[r²SCAN ΔSCF on r²SCAN+rVV10 geometries] bare Mo(110), surface Mo atom (bonded to 10 Mo, and to 2 C and W of the adsorbate; level with the adsorbate-free surface's top heavy atom) beside the adsorbed product of the step W(CO)5* → W(CO)4* + CO* (earlier: W(CO)6 dissociates at its bond to CO), coverage 0.89 per nm² (remark: its lab check passed, but had no case like this; the product may have lower forms): core-level Mo 3d5/2 binding energy (from the Fermi level, calibrated to one measured line) = 227.69 eV, core-level Mo 3d5/2 binding-energy shift (relative to the substrate's own line) = -0.21 eV, initial-state part of the Mo 3d5/2 shift (relative to the substrate's own line) = -0.24 eV, final-state (screening) part of the Mo 3d5/2 shift (relative to the substrate's own line) = 0.03 eV
[r²SCAN ΔSCF on r²SCAN+rVV10 geometries] hydroxylated w-ZnO(0001) with a bridging OH coverage of 5.6 nm⁻², Mo atom (in ClMoO2; bonded to 2 O and Cl, and to 2 O of the surface) of the adsorbed product of the step O-H* + MoO2Cl2 → O-MoO2Cl* + HCl, adsorbate coverage of 0.92 per nm² (remark: its lab check passed, but had no case like this; the slab has an unscreened polarization field; the slab's own field lowers the top's lines by roughly 0.2 eV against the substrate's; its calibration, in a metal, may not carry over; the product may have lower forms; less sure, as electrons probably drifted into a level that the hole pulls down; functionals disagree widely; less sure for a transition metal in a compound): core-level Mo 3d5/2 binding energy (from the vacuum level of the adsorbate-free surface, calibrated to one measured line) = 235.27 eV
[HSE06 ΔSCF on r²SCAN+rVV10 geometries] dehydrated a-SiO2 (strained, exposed Si sites, 1.4 free OH nm⁻²), Mo atom (in Cl4MoO; bonded to O and 4 Cl, and to O of the surface) of reacted MoOCl4 (inserted into a surface Si-O bond), adsorbate coverage of 0.69 per nm² (remark: its lab check passed, but had no case like this; one small patch, and a learned potential made the glass; the surface is metastable, as it has a lower form; its calibration, in a metal, may not carry over; other products may be lower; less sure, as electrons probably drifted into a level that the hole pulls down; functionals disagree widely; less sure for a transition metal in a compound): core-level Mo 3d5/2 binding energy (from the vacuum level of the adsorbate-free surface, calibrated to one measured line) = 240.40 eV
[RPBE ΔSCF on r²SCAN+rVV10 geometries] TiN(111) with a complete O monolayer at the would-be N positions and 1/3 ML of H bound to O, Mo atom (bonded to O and 4 Cl) of intact adsorbed MoOCl4, adsorbate coverage of 1.08 per nm² (remark: its lab check passed, but had no case like this; an idealized termination; its calibration, in a metal, may not carry over; a bond of the surface opens; about the mean of a spin-split line; less sure for a transition metal in a compound): core-level Mo 3d5/2 binding energy (from the Fermi level, calibrated to one measured line) = 228.92 eV